## intermetallic PtIn (0001) surface [#191]
the study of adsorption in HSE06+D4 (starting from r²SCAN's structures) results
remark: on one of two sides that nearly tie
HSE06-D4 Ead of S: -0.88 eV
HSE06+D4 adsorption energy difference (H minus S): 0.18 eV

## Cu3As (tricopper arsenide) [#185], (10-10) face
the study of adsorption in HSE06+D4 (starting from r²SCAN's structures) results
HSE06-D4 Ead of S: -0.93 eV

## thallium silver cadmium telluride (TlAgCdTe2) [#62], (001) face
the study of adsorption in HSE06+D4 (starting from r²SCAN+rVV10's structures) results
HSE06-D4 Ead of S: 0.50 eV